Q: What does LDA give for a (100) slab of Sr₂NiO₃Cl (space group P4/nmm) (9.5 Å thick film) (remark: doubtful: it includes the strain energy of another functional's geometry)?
A: The surface energy is 1.15 J/m².

Task: estimate the GGA-PBEsol result for Ag on the Hg site (next to 1 Se and 3 Te) in Cd₄Hg₂Se₃Te₃ (space group P3m1) (1 of 6 replaced).
Answer: substitution energy 0.52 eV

Q: What does GGA-PBEsol give for a (100) slab of RbCl₂ (space group I4/mmm) (11.2 Å thick film)?
A: The surface energy is 0.28 J/m².

Q: What does BLYP give for the (110) surface of NbRhCuIn (space group F-43m) (8.9 Å film)?
A: The work function is 3.69 eV.

Q: What does r²SCAN give for Nb on the Ti site in ordered Zr₀.₅Ti₀.₅B₂ (space group P6/mmm) (11.1% Nb substitution)?
A: The density of states within about 0.4 eV of the Fermi level is 0.141 states/eV per atom.

Task: estimate the HLE17 result for As on the Te site in Mg₂SiTe₄ (space group I4̄2m) (1 of 20 replaced).
Answer: net spin moment of the cell 1 μB and largest spin moment on one atom 0.439 μB

Task: estimate the MACE-MPA-0 (machine-learned potential) result for neutral Hg on the Cd site (next to 4 Te) in Cd₂HgSeTe₂ (space group P3m1) (supercell size: 36 atoms, reference: pure elements).
Answer: formation energy 0.62 eV

Task: estimate the GGA-PBEsol result for La₂Mn₂O₃Se₂ (space group I4/mmm) (remark: not the ground state).
Answer: magnetic moment 0.93 μB per atom

Task: estimate the N12 result for a (101) slab of CaY₄Pt₅ (approx. thickness: 10 Å, orientation: {510} (parent cubic basis), substitution: Ni for outermost Pt).
Answer: work function 3.27 eV

Q: What does HSE06 give for a sheet of Sc2BiSbTe6 (space group Pm) (2 layers) (remark: doubtful)?
A: The ionization energy is 6.09 eV.

Task: estimate the GGA-PBEsol result for a (101̄0) slab of MgYTl (space group P6̄2m) (6.5 Å thick film).
Answer: density of states within about 0.2 eV of the Fermi level 1.113 states/eV per atom

Task: estimate the PET-MAD-S 1.6 (machine-learned potential) result for a (110) slab of YAg₈ (space group I4/mmm) (12.4 Å thick film).
Answer: surface energy 0.96 J/m²